| Compound | System | Theory | Remark | Result |
|---|---|---|---|---|
| clean bixbyite In2O3(111) surface | surface In atom (bonded to 5 O, and to O of the adsorbate; 1.2 Å below the adsorbate-free surface's top heavy atom; one of 2 alike) beside reacted acetic acid (split into C2H3O2 (on In) and H (on O)), adsorbed at an areal density of 0.56/nm² | r2SCAN on r2SCAN+rVV10 geometries | other products may be lower | Bader charge of In (ground state) 1.95 e; Bader charge of In (with the core hole, counting its charge) 2.38 e; range of the initial-state In 3d5/2 shifts over the like atoms (highest less lowest) 0.15 eV |
| gas-phase reaction Ru(C2H5)Cp(CO)2 + SiH(OSiH3)3 → Ru(Si(OSiH3)3)Cp(CO)2 + C2H6 | second reactant: a molecular model of a hydride; surface modeled: silica | ωB97X-D3(BJ) | - | Ru-Si distance (new bond in the first product) 2.31 Å; Ru-Si Mayer bond order (new bond in the first product) 0.93; Hirshfeld charge on the Ru in the first product 0.26 e; H-C distance (new bond in the second product) 1.10 Å; H-C Mayer bond order (new bond in the second product) 0.98 |
| substitutional N at the O site in a-InGaZnO with In:Ga:Zn = 4:2:3 | O site with d(O–Zn) = 2.08 Å and d(O–In) = 2.11, 2.18, 2.21 Å in the defect-free cell | r²SCAN | a learned potential made the glass; not checked against measurements, and a related check on crystals missed; one site in one model | transition level above valence band (+1/-1) 0.45 eV |
| a-In–Ga–Zn–O with cation ratio In:Ga:Zn = 2:2:1 | O atom (neighbours Ga at 1.81 Å (which has 4 O), Zn at 2.00 Å (5 O), In at 2.16 Å (5 O); 2.41 Å from the defect) at interstitial H (charge -1; as H on metal; nearest metals Zn at 1.6 Å, In at 2.1 Å, Ga at 2.7 Å, In at 2.8 Å and In at 3.3 Å) | r²SCAN | such values missed their lab check; a learned potential made the glass; usually not the lowest form at this charge; includes a lasting rearrangement of the glass | quadrupole coupling C_Q of ¹⁷O -4.46 MHz; field-gradient asymmetry η 0.25 |